Computed values

Crystal & Space group & Functional & Density of states within about 0.4 eV of the Fermi level [states/eV per atom] \\
\hline
tetragonal Ag2CuSnS4 & I-4, no. 82 & HSE06 & 0.510 \\